DFT results

According to BEEF-vdW on rev-vdW-DF2 geometries, an ordered monolayer of the amine C18H39N (R-NH2 → RNH2*, R = octadecyl) on bare Mo(110) substrate (remark: this kind of calculation missed its lab check) has a packing density with the lowest energy per molecule (out of 3.58, 4.09 and 4.77) of 4.77 molecules/nm².
At the DFT-r2SCAN level, tetragonal CaCu2P2 in I4/mmm, tetragonal shows a lattice constant a of 3.998 Å and a lattice constant c of 9.709 Å.
According to LC-ωPBE-D3(BJ)/SMD//B3LYP-D4, the aqueous reaction of HCl with Ge(OH)3-NHGe(OH)3 (a model cluster for the oxidised surface of germanium nitride) that breaks the Ge–N bond (1 M pre-complexed etchant, +3 explicit H2O, associative route) (remark: this method missed its lab check; the change with temperature is unreliable) has a log10 of the Eyring rate per bond in s⁻¹ (80 °C, 1 mol/L of preassociated etchant) of 8.1.
According to DFT-r2SCAN, a Zn atom (bonded to 4 O; 3.85 Å from the defect) at an O vacancy (charge +2; the missing O was bonded to 1 In, 1 Ga and 2 Zn; nearest metals In at 2.4 Å, Zn at 2.5 Å, Zn at 2.8 Å, Ga at 3.0 Å and Ga at 3.3 Å) in amorphous In-Ga-Zn oxide (In:Ga:Zn = 1:3:2) (remark: not checked against measurements; a learned potential made the glass; without the cell's charged background, about 0.2 eV higher per unit of positive charge; with the core hole its sign may differ) has an initial-state Zn 1s binding-energy shift (relative to its element's mean in the defect-free film) of 0.22 eV and an initial-state Zn 1s binding-energy shift (relative to the same atom without the defect) of 0.08 eV.
According to PBE0-D3(BJ)//ωB97X-D3(BJ), gaseous InMe(NiPr2) (name: (diisopropylamido)(methyl)indium) (remark: not checked against measurements) has a vertical ionization energy of 6.70 eV, an adiabatic ionization energy of 5.49 eV, a vertical electron affinity of 0.91 eV, an adiabatic electron affinity of 1.50 eV and an anion vertical detachment energy of 1.74 eV.
According to PBE0-D3(BJ)//ωB97X-D3(BJ), the dissociation of InH(NH2) into In(NH2) and H in the gas phase (remark: not checked against measurements) has a bond dissociation energy at 0 K of 1.06 eV.
At the ωB97M-V//ωB97X-D3(BJ) level, the gas-phase dissociation GaCl(OMe)⁻ → GaCl⁻ + OCH3 (remark: not checked against measurements) shows a dissociation energy at 0 K of 3.92 eV.
At the RPBE//r2SCAN+rVV10 level, the etch step (*O)3Si(OH) + HF(g) → (*O)3SiF + H2O(g) (HF replacing OH) on amorphous SiO2 with 4.1 OH per nm² (at a site where one Si atom starts bonded to O at 1.60, O at 1.63, O at 1.64, O at 1.64 Å, 1.45 nm² cell) (remark: not checked against measurements; one patch of a glass that a learned potential made; one site of one small amorphous model; the surface is metastable, as it has a lower form) shows an adsorption energy before reaction (negative if bound) of -0.28 eV, a reaction energy (from the separated reactants to the separated products) of -0.34 eV, a reaction energy (from the separated reactants to the separated products, at the best site found) of -0.36 eV, a reaction energy (from the separated reactants to the adsorbed products, before desorption) of -0.01 eV and a desorption energy of the gaseous product of -0.33 eV.
According to r2SCAN ΔSCF on r2SCAN+rVV10 geometries, a surface S atom (bonded to 3 Zn; accepting an H bond from S; 1.9 Å below the surface's top heavy atom; one of 4 alike) of zinc-blende ZnS(110), with one H2S for each top Zn, a third of them split into SH and H (remark: its lab check passed, but had no case like this; the surface is metastable, as it has a lower form) has a core-level S 2p3/2 binding energy (from the vacuum level, calibrated to one measured line) of 166.10 eV, a core-level S 2p3/2 binding-energy shift (relative to the substrate's own line) of -0.27 eV, an initial-state part of the S 2p3/2 shift (relative to the substrate's own line) of -0.44 eV and a final-state (screening) part of the S 2p3/2 shift (relative to the substrate's own line) of 0.17 eV.
At the r2SCAN+rVV10 level, one CO molecule in low-k organosilicate glass (SiCOH) with a 1:1 CH3:Si ratio (Si22C22O33H66 supercell) (single-cell bottleneck, center-to-nearest-atom distance 1.75 Å in the pristine glass, closest approach 2.43 Å between C and H, evaluated at the transition state) (remark: the glass is a bond-switching model; what the saddle joins is unconfirmed; the top is approximate, as no saddle converged) shows a harmonic wavenumber of the guest with the glass held still (highest mode) of 2180 cm-1, a harmonic wavenumber of the guest with the glass held still (2nd highest mode) of 190 cm-1, a harmonic wavenumber of the guest with the glass held still (3rd highest mode) of 130 cm-1, a harmonic wavenumber of the guest with the glass held still (4th highest mode) of 110 cm-1 and a harmonic wavenumber of the guest with the glass held still (5th highest mode) of 70 cm-1.
According to DFT-r2SCAN, B2 LuHg (cell and coordinates from the r²SCAN meta-GGA) has a product ρλ of resistivity and mean free path (constant mean free path) of 12.0 ×10⁻¹⁶ Ω m².
According to HSE06+rVV10 on r2SCAN+rVV10 geometries, a single Li atom on unsupported pristine monolayer hexagonal BN at 6% equibiaxial tensile strain (remark: the same calculation in r2SCAN+rVV10 missed its lab check) has a binding energy (at its deepest site, against the free atom, positive if bound) of 0.16 eV and an energy relative to the free atom (at the transition state for passing through) of 3.80 eV.
According to LAK on r2SCAN geometries, a Zn atom (bonded to 4 O; to 5 O without the defect; 2.38 Å from the defect) at an O vacancy (charge 0; the missing O was bonded to 1 In, 1 Ga and 2 Zn; nearest metals In at 1.7 Å, Ga at 1.7 Å, Zn at 2.4 Å, Zn at 2.8 Å and In at 3.6 Å) in InGaZnO4 in the amorphous phase (remark: such values missed their lab check; a learned potential made the glass) has a quadrupole coupling C_Q of ⁶⁷Zn of 25.4 MHz.
At the optB88-vdW//rev-vdW-DF2 level, atomic nitrogen overlayer on the rhodium (211) surface (surface cell area 1.07 nm²) (remark: the surface itself rearranges; may be far too high, as forms that rebuild the surface were set aside) shows a mean formation energy per adsorbate (15.0 per nm², against N2(g)) of 0.50 eV.
At the ωB97M(2)//PBE0-D3(BJ) level, the gas-phase reaction WBr4 + NH3 → WBr3(NH2) + HBr (remark: not checked against measurements; the barrier from the reactants' complex may be much higher) shows an activation enthalpy at 298 K (one step, from separated reactants) of 57.4 kJ/mol.
According to harmonic transition-state theory on r2SCAN+rVV10//rev-vdW-DF2, the dissociation of adsorbed Al(CH2CHCH2)Cl2 into adsorbed Al(CH2CHCH2)Cl and Cl on the Al/Rh-terminated RhAl(110) surface (remark: the same calculation in rev-vdW-DF2 missed its lab check on barriers) has a log10 of the forward rate constant in s⁻¹ (200 °C) of 10.9, a log10 of the forward rate constant in s⁻¹ (300 °C) of 11.3, a log10 of the forward rate constant in s⁻¹ (400 °C) of 11.6, a log10 of the backward rate constant in s⁻¹ (300 °C, per site at unit coverages) of 9.9 and a log10 of the reaction probability per collision from the gas (300 °C) of 0.0.